r2SCAN+rVV10 gives La2GeSb (space group Cmcm, No. 63) a K0 of 59 GPa.
r²SCAN gives Sc2Pt4Ga3 (space group C2/m) a reflectivity for light of wavelength 450 nm of 43 %, a reflectivity for light of wavelength 550 nm of 53 %, a reflectivity for light of wavelength 633 nm of 59 % and a reflectivity for light of wavelength 650 nm of 60 %.
r²SCAN predicts that Cu5Zn (space group P-62m, No. 189) has a reflectivity for light of wavelength 450 nm of 66 %, a reflectivity for light of wavelength 550 nm of 74 %, a reflectivity for light of wavelength 633 nm of 81 % and a reflectivity for light of wavelength 650 nm of 83 %.
r²SCAN gives Sr2Pd3AuZn4 (space group P-4m2, No. 115) a strontium 4d density of states at the Fermi energy per eV per strontium atom of 0.45, a palladium 4d density of states at the Fermi energy per eV per palladium atom of 0.14, a gold 5d density of states at the Fermi energy per eV per gold atom of 0.074 and a zinc 3d density of states at the Fermi energy per eV per zinc atom of 0.006.
r²SCAN predicts that CuAuGa2O4 (space group P-6m2, No. 187) has an average volume per atom of 11.5 Å^3/atom.
r2SCAN+rVV10 predicts that C8H24Cl2N2O (space group C2/c, No. 15) has a K0 of 15 GPa.
r²SCAN gives KLiSO4 (space group P63) an average QTAIM charge of K of 0.90 e, an average QTAIM charge of Li of 0.91 e, an average QTAIM charge of S of 4.09 e and an average QTAIM charge of O of -1.47 e.
r2SCAN+rVV10 gives SrIrCl6 (space group C2/c, No. 15) a 5d orbital population per Ir atom (occupied states) of 7.1, a band center ε_5d − EF of occupied Ir states of -3.19 eV, a 3p orbital population per Cl atom (occupied states) of 5.4 and a band center ε_3p − EF of occupied Cl states of -2.87 eV.
r2SCAN+rVV10 predicts that RbBBr4 (space group Pmn21, No. 31) has an E(VB) − E(VB−1) of 0.00 eV.
r2SCAN+rVV10 gives La4SiTe3 (space group I4/mmm, No. 139) a maximum ρλ over the transport axes of 30.5 ×10⁻¹⁶ Ω m².
r2SCAN+rVV10 predicts that Tl2CuPSe4 (space group I-4) has a DOS effective mass md* of the conduction band of 0.70 m0, a conduction-band effective DOS at 300 K of 1.5e+19 cm^-3, a CB1–CB2 separation of 1.16 eV, a hole effective mass of 0.68 m0, a hole density-of-states effective mass of 1.2 m0 and an effective density of states for holes at T = 300 K of 3.5e+19 cm^-3.
r2SCAN+rVV10 gives Na3P3O9·6H2O (space group P-1) an average QTAIM charge of Na of 0.90 e, an average QTAIM charge of H of 0.62 e, an average QTAIM charge of P of 3.85 e and an average QTAIM charge of O of -1.45 e.
r²SCAN predicts that FePdPtCu (space group I-4m2, No. 119) has a formation enthalpy of -0.26 eV/atom.
r²SCAN predicts that Hf2CS (space group R3m, No. 160) (remark: metallic, and in good metals electrons carry most of the heat) has a B/G of 1.38, a compressional wave velocity of 5.69 km s⁻¹, a transverse acoustic velocity of 3.45 km s⁻¹, an average elastic wave velocity vm of 3.81 km s⁻¹, a characteristic Debye temperature Θ of 462 K and a lower limit of lattice thermal conductivity of 1.2 W/mK.
r²SCAN gives SrPtZn2 (space group R-3m, No. 166) an imaginary part of the dielectric constant due to interband transitions at 0.5 eV of 31, an imaginary part of the dielectric constant due to interband transitions at 0.75 eV of 31, an imaginary part of the dielectric constant due to interband transitions at 1 eV of 27, an imaginary part of the dielectric constant due to interband transitions at 1.25 eV of 20, an imaginary part of the dielectric constant due to interband transitions at 1.5 eV of 13 and an imaginary part of the dielectric constant due to interband transitions at 2 eV of 9.9.
r²SCAN predicts that FeCo7 (space group Pmmm, No. 47) has a C11 of 372 GPa, a C12 of 183 GPa, a C13 of 71.3 GPa, a C22 of 263 GPa, a C23 of 176 GPa and a C33 of 372 GPa.
r2SCAN+rVV10 predicts that GaSb (space group R-3m, No. 166) has a DOS effective mass md* of the conduction band of 0.39 m0, a conduction-band effective DOS at 300 K of 6e+18 cm^-3, a CB1–CB2 separation of 0.99 eV, a hole effective mass of 0.21 m0, a hole density-of-states effective mass of 1.1 m0 and an effective density of states for holes at T = 300 K of 2.7e+19 cm^-3. Experiment gives GaSb (F-43m) a hole mass of 0.4 m_e (approximate).
r2SCAN+rVV10 predicts that SeF (space group P1, No. 1) has a C45 of -1.0 GPa, a C46 of -2.6 GPa and a C56 of 2.8 GPa.
r²SCAN gives Mn3Zn5 (space group Cmmm, No. 65) a formation enthalpy of -0.09 eV/atom.
r²SCAN predicts that BaPd5Au7 (space group Imm2, No. 44) has an imaginary part of the dielectric constant due to interband transitions at 0.5 eV of 96, an imaginary part of the dielectric constant due to interband transitions at 0.75 eV of 50, an imaginary part of the dielectric constant due to interband transitions at 1 eV of 28, an imaginary part of the dielectric constant due to interband transitions at 1.25 eV of 22, an imaginary part of the dielectric constant due to interband transitions at 1.5 eV of 19 and an imaginary part of the dielectric constant due to interband transitions at 2 eV of 14.
r²SCAN gives MgNi4Ga8 (space group I4/mmm, No. 139) a λ at the reflectance dip of 400 nm and a reflectivity at the dip wavelength of 49 %.
r2SCAN+rVV10 gives SrSb2 (space group P21/m, No. 11) a K0 of 37 GPa.
r²SCAN predicts that Pb4MgTiNb2O12 (space group Pmm2, No. 25) has a formation enthalpy of -2.36 eV/atom.
r²SCAN gives PbPdP2O7 (space group Pnma, No. 62) a C44 of 22.5 GPa, a C55 of 41.7 GPa and a C66 of 20.6 GPa.
r²SCAN predicts that Ca2Rh2In3 (space group C2/m, No. 12) (remark: metallic, and in good metals electrons carry most of the heat) has a B/G of 2.37, a compressional wave velocity of 4.10 km s⁻¹, a transverse acoustic velocity of 2.13 km s⁻¹, an average elastic wave velocity vm of 2.38 km s⁻¹, a characteristic Debye temperature Θ of 252 K and a lower limit of lattice thermal conductivity of 0.59 W/mK.
r2SCAN+rVV10 shifted to the HSE06 gap predicts that Na2BaAg2Sb2 (space group R-3m) has a n⊥c (λ = 589 nm) of 4.52 and a refractive index n in the crystallographic c direction at λ = 589 nm of 3.44.
r2SCAN+U shifted to the HSE06 gap predicts that MgW2O6 (space group Pmn21, No. 31) has a refractive index for 589 nm light polarised parallel to the a-axis of 2.78, a nb(589 nm) of 1.83 and a refractive index n in the crystallographic c direction at λ = 589 nm of 1.54.
HSE06 gives SrBiFeTiO6 (space group R3) a size of the largest magnetic moment inside any iron atomic sphere of 4.01 Bohr magnetons and a size of the largest magnetic moment inside any oxygen atomic sphere of 0.11 Bohr magnetons.
r²SCAN gives Rh4Zn3Sn (space group R-3m) an average QTAIM charge of Rh of -0.57 e, an average QTAIM charge of Zn of 0.48 e and an average QTAIM charge of Sn of 0.83 e.
r²SCAN gives YPdGa (space group Pnma, No. 62) a C11 of 135 GPa, a C12 of 63.4 GPa, a C13 of 78.4 GPa, a C22 of 177 GPa, a C23 of 95.1 GPa and a C33 of 153 GPa.
r2SCAN+U predicts that Li2SrVCl6 (space group R3) has an effective density of states for holes at T = 300 K of 1.4e+21 cm^-3, an energy separation to the next valence band of the same spin of 0.00 eV and an absolute energy difference between the majority- and minority-spin VBMs of 2.21 eV.
r2SCAN+rVV10 gives In2UI4Cl2 (space group C2/m) an effective mass of electrons of 4.80 m0.